amorphous In-Ga-Zn oxide (In:Ga:Zn = 1:4:1), O atom (bonded to 1 In, 2 Ga and 1 Zn; 2.44 Å from the defect) at an O vacancy holding one H (charge -1; as H on metal; the missing O was bonded to 1 In, 2 Ga and 1 Zn; nearest metals Ga at 1.7 Å, Zn at 2.1 Å, In at 2.3 Å, Ga at 2.6 Å and Ga at 3.4 Å) / HSE06 on r²SCAN geometries (remark: such values missed their lab check; a learned potential made the glass; metals trap two of the electrons, and in HSE06 such forms are almost never as stable as charge +1; includes a lasting rearrangement of the glass; the sign means little, as η is near 1) / C_Q(¹⁷O) 1.75 MHz
amorphous Ga-Zn oxide (Ga:Zn = 1:2), O atom (bonded to 1 Ga and 3 Zn; 3.08 Å from the defect) at an O vacancy holding two H (charge 0; as two H on metals; the missing O was bonded to 4 Zn; nearest metals Zn at 1.6 Å, Zn at 1.8 Å, Zn at 2.3 Å, Zn at 2.6 Å and Zn at 3.4 Å) / HSE06 on r²SCAN geometries (remark: such values missed their lab check; a learned potential made the glass) / C_Q(¹⁷O) -2.19 MHz
amorphous InGaZnO4 loaded with 3.4 nm⁻² HBr, starting from the bare surface, recoil ejection of Br from the surface, one trajectory with 4.614 eV imparted along the outward normal to the topmost atom, Br, held to the surface by 1 Br-In bond, 1.16 nm² surface cell at 0 K / r²SCAN molecular dynamics (remark: the fragment may still share charge with the slab where its flight was stopped; a learned potential made the glass) / increase in potential energy at t = 16.3 fs 0.48 eV / increase in potential energy at t = 32.8 fs 1.17 eV / increase in potential energy at t = 50.8 fs 1.77 eV / increase in potential energy at t = 73.3 fs 2.31 eV / increase in potential energy at t = 97.3 fs 2.71 eV / increase in potential energy at t = 124.3 fs 2.98 eV
Ru (space group Fm-3m), in compression along [111], other stresses relaxed / r2SCAN / Ru–Ru distance for the most elongated neighbor pair under 0% compressive strain 2.676 Å / Ru–Ru distance for the most elongated neighbor pair under 0.8% compressive strain 2.680 Å / Ru–Ru distance for the most elongated neighbor pair under 2% compressive strain 2.687 Å / Ru–Ru distance for the most elongated neighbor pair under 4% compressive strain 2.699 Å
MoSi2 (space group I4/mmm), vacancy-mediated manganese diffusion, Mo-substitutional, in a pair with V_Mo, rich limits at Δμ_i = 0 or zero vacancy formation energy, whichever is reached first, without other compounds / optB86b-vdW on r²SCAN geometries (remark: the same calculation in r2SCAN missed its lab check; may not be converged with the cell's size; an upper bound; a lower path may be missing; diffusion in real samples may be far faster) / Mo-rich activation energy for diffusion via equilibrium vacancies 9.39 eV / Si-rich activation energy for diffusion via equilibrium vacancies 8.01 eV
monoclinic ZrO2 (space group P21/c), Cl on O's site next to Mg on Zr's site, charge 0, spin 1/2, on the O site with 3 Zr at a mean 2.09 Å, about C1 symmetry, nucleus: Zr with 6 O at 2.05 to 2.25 Å and 1 Cl at 2.67 Å, 5.1 Å from the atom with the most spin / PBEsol on HSE06 geometries (remark: this charge is never the stable one; the isotropic part lacks core polarization) / anisotropic component (A∥ − A_iso)/2 of the ⁹¹Zr hyperfine tensor -1.97 MHz
α-quartz GeO2, complex formed by germanium-site aluminum and germanium-site aluminum (Al_Ge–Al_Ge), lowest-energy configuration for each charge state / DD-r²SCAN (remark: not checked against measurements) / relaxation volume at charge -1, Fermi level at the top of the valence band 8.9 Å³ / relaxation volume in charge state -1 with the Fermi level at the conduction band minimum 1.3 Å³
CH3CH(CH3)OH(ad) → CH3C(CH3)OH(ad) + H(ad) on Cp/Rh(111) (Cp precoverage 1.9 × 10¹⁴ cm⁻²), surface cell area 1.57 nm² / optB88-vdW//rev-vdW-DF2 (remark: the same calculation in rev-vdW-DF2 missed its lab check on clean surfaces' barriers; the clean surface's cell may differ in width) / ΔE_a,app (covered − clean), with gas-phase reference states 0.08 eV